First-principles data

VReO4 (space group C2/m, no. 12) / DFT (r2SCAN) / magnetization M: 0.00 μB per atom
Ni2GeSi (space group P21/m, no. 11) / DFT (r2SCAN) / *H2O adsorption energy ΔE from r2SCAN: -0.50 eV / *NH3 adsorption energy ΔE from r2SCAN: -0.84 eV / E_ads(H2O) − E_ads(NH3) (r2SCAN): 0.336 eV
Ti3Ta2C4 (space group C2/m) / DFT-PBEsol / calculated energy band gap: 0.00 eV
Sc2SiTe (space group R-3m, no. 166) / DFT-PBEsol / magnetization M: 0.00 μB per atom
Pd6Pt3Cu (space group P21/m, no. 11) / DFT (r2SCAN) / formation energy: -0.04 eV/atom
T1-pentamolybdenum trisilicide, (411) facet / DFT (r2SCAN) / specific surface energy: 2.58 J/m^2
SrZnGe2 (space group Cmcm, no. 63) / r2SCAN+rVV10 / theoretical density: 5.69 g cm⁻³ / energy relative to competing phases: 20 meV/atom / crystal binding energy relative to isolated atoms: 3.41 eV/atom / electronic DOS g(EF): 0.25 per eV per atom
antiperovskite MgCo3C (space group Pm-3m, no. 221) / DFT (r2SCAN) / V/N: 10.7 Å^3/atom
Hf3CN2 (space group Immm, no. 71), (010) facet / DFT (r2SCAN) (remark: on (010), next to C and Hf) / energy barrier for H2 dissociation from the molecularly adsorbed state (r²SCAN): 0.53 eV / kinetic barrier to dissociative adsorption of H2 gas with the r2SCAN meta-GGA: 0.4 eV / r2SCAN energy of H2 fragments coadsorbed on neighboring sites: 0.06 eV / r2SCAN saddle-point energy for H2 dissociation: 0.40 eV
ScPtZn2 (space group Pmmn, no. 59) / DFT (r2SCAN) / B0: 121 GPa
ThCr2Si2-type LaPd2As2, (116) facet / DFT (r2SCAN) / work function: 3.70 eV
Zr2CuGe4 (space group Cmcm, no. 63) / DFT (r2SCAN) / V/N: 17.2 Å^3/atom
In7RhSe20 (space group P1, no. 1) / r2SCAN+rVV10 / B0: 18 GPa
NaIrSe2 (space group P-3m1, no. 164), (0001) facet / r2SCAN+rVV10 / VBM depth below vacuum: 2.10 eV
Ni5B2 (space group C2/c, no. 15), cobalt interstitial defect (Co_i) / DFT-PBEsol / total magnetic moment of the cell with one extra Co atom relative to the pristine cell: 0.00 μB
NdTm3S6 (space group P21/m, no. 11) / hybrid DFT (HSE06) (remark: 4f levels left out) / calculated smallest direct band-gap energy Eg,dir: 1.39 eV / calculated electronic band gap Eg with SOC included: 1.37 eV